Simulation summary

With MACE-MPA-0 (machine-learned potential), we obtain for δ′-niobium mononitride (+3% uniaxial deformation along [0001]) an energy relative to the unstrained cell of 13.04 meV/atom and a uniaxial stress, positive in tension of 12.97 GPa.
With DFT (r2SCAN), we obtain for Nb (Im-3m) (+2% biaxial strain in the (001) plane) (remark: doubtful) an energy relative to the unstrained cell of 9.701 meV/atom.
With PET-MAD-S 1.6 (machine-learned potential), we obtain for Hf3ZrCN3 (Pmm2) (-3% biaxial strain in the (001) plane) an energy relative to the unstrained cell of 33.60 meV/atom and a mean in-plane stress, positive in tension of -15.74 GPa.
Calculations on tetragonal lead titanium oxide ((001) biaxial strain, ε = +2.4%) with r2SCAN+rVV10 yield an energy relative to the unstrained cell of 10.55 meV/atom and a mean in-plane stress, positive in tension of 5.957 GPa.
Calculations on Nb3VC2 (P3m1, #156) ([1-100]–[11-20] shear strain: +3%) with r2SCAN+D3(BJ) yield an energy relative to the unstrained cell of 5.145 meV/atom and a shear stress of 4.117 GPa.
With PET-OMat-S+D3(BJ) (machine-learned potential), we obtain for HfSSe (C2/m, #12) ([010]–[100] shear strain: +1.2%) an energy relative to the unstrained cell of 0.205 meV/atom and a shear stress of 0.225 GPa.
Calculations on strontium zirconium oxide (Pnma, #62) ((001) biaxial strain, ε = +2.25%) with SevenNet-l3i5+D3(BJ) (machine-learned potential) yield an energy relative to the unstrained cell of 11.13 meV/atom and a mean in-plane stress, positive in tension of 5.544 GPa.
With PET-OMat-S (machine-learned potential), we obtain for NiW (Pmm2, #25) ((001) biaxial strain, ε = -0.5%) an energy relative to the unstrained cell of 0.716 meV/atom and a mean in-plane stress, positive in tension of -1.704 GPa.
Calculations on LiScS2 (P3m1) (+1.5% biaxial strain in the (0001) plane, other dimensions held) with PBE+D3(BJ) yield an energy relative to the unstrained cell of 2.516 meV/atom and a mean in-plane stress, positive in tension of 1.469 GPa.
Calculations on zinc-blende InAs (F-43m) (-1.5% uniaxial strain along [111]) with DFT-PBE yield an energy relative to the unstrained cell of 1.602 meV/atom and a uniaxial stress, positive in tension of -1.172 GPa.
Calculations on TiO2 (P3121) (-1.5% uniaxial strain along [0001]) with MACE-MPA-0 (machine-learned potential) yield an energy relative to the unstrained cell of 0.612 meV/atom and a uniaxial stress, positive in tension of -0.657 GPa.
With rSCAN, we obtain for Sn2SeTe (Cm) (+0.75% uniaxial strain along [001]) an energy relative to the unstrained cell of 0.278 meV/atom and a uniaxial stress, positive in tension of 0.399 GPa.